Q: What does HSE06 give for a C atom occupying a Ba lattice site in rhombohedral barium metatitanate (remark: a further charge may be stable)?
A: The maximum stable charge state, q_max is 2 e and the lowest stable defect charge state is 0.00 e.

Task: estimate the HSE06 result for an As interstitial in beta-trisilicon tetranitride [P63/m] (lowest-energy structure on the migration pathway) (remark: not checked against measurements).
Answer: defect relaxation volume in charge state -1 at E_F = E_VBM 5.7 Å³ and Ω_rel for q = -1 with E_F at the conduction-band minimum 3.4 Å³

Q: What does rev-vdW-DF2 on r²SCAN+rVV10 geometries give for the reaction Si-H + H2 → Si-H + H2 of one molecule with one Si-H bond in hydrogenated a-SiCN containing 39 atom % H (Si36N22C28H54 supercell) (lowest value found among bonds of this type) (remark: barely checked against measurements; the glass is a bond-switching model; probably about 0.2 eV too low, to judge by coupled cluster on molecules)?
A: The transition state energy E_TS (referenced to the free gas and pristine glass) is 1.71 eV.

Task: estimate the scalar-relativistic CCSD(T) result for the Cr–Tc pair (neutral atoms, isolated) (lowest-energy state found, with respect to the isolated atoms) (remark: not checked against measurements; less sure, as one determinant describes the pair poorly).
Answer: interaction energy at a separation of 1.4 Å 7.292 eV, interaction energy at a separation of 1.5 Å 2.483 eV and interaction energy at a separation of 1.6 Å 0.280 eV

Q: What does r²SCAN + spin-orbit coupling give for HfCuGe2 [P4/nmm] (crystal structure from r2SCAN)?
A: The ballistic conductance per unit area across the (001) plane is 0.405 ×10¹⁵ S/m², the ballistic conductance per unit area across the (100) plane is 0.598 ×10¹⁵ S/m², the ballistic conductance per unit area across the (110) plane is 0.548 ×10¹⁵ S/m², the ballistic conductance per unit area across the (101) plane is 0.581 ×10¹⁵ S/m² and the ballistic conductance per unit area across the (111) plane is 0.546 ×10¹⁵ S/m².

Q: What does DD-r²SCAN give for a N interstitial in diamond cubic elemental silicon [Fd-3m] (total magnetic moment 1 μB for q = 0 and 0 μB for q = -1, metastable configuration at q = -1) (remark: such barriers missed their lab check, and real ones can be far lower)?
A: The classical electron capture barrier at charge 0 from the configuration coordinate diagram is 0.01 eV, the Marcus electron-capture barrier, q = 0 is 0.01 eV and the Marcus hole-capture barrier, q = -1 is 1.12 eV.

Task: estimate the r²SCAN+rVV10 result for one Hf adatom on free-standing monolayer 1H-MoS2 with one Mo replaced by Nb (transition-state structure for through-plane migration across the sheet).
Answer: magnitude of z relative to the sheet midplane 0.54 Å, Bader charge of Hf 1.72 e, Hirshfeld magnetic moment of Hf 0.19 μ_B, total magnetization 1 μ_B, distance of closest approach between Hf and S atoms 2.29 Å and distance of closest approach between Hf and Mo atoms 2.50 Å

Q: What does r²SCAN+rVV10 give for the polar Pca2₁ phase of ZrO2 with 12.5 cat.% Sc and 12.5 cat.% Nb (fully relaxed Zr24Sc4Nb4O64 supercell, one special quasi-random structure) (remark: not checked against measurements)?
A: The B_H is 195 GPa and the isotropic aggregate shear modulus, (G_V + G_R)/2 is 105 GPa.